Simulation summary

## C18H20N8NiO2 (P-1)
r2SCAN+rVV10 results
hull distance: 203 meV per atom
crystal binding energy relative to isolated atoms: 4.89 eV atom⁻¹
mass density: 1.64 g cm⁻³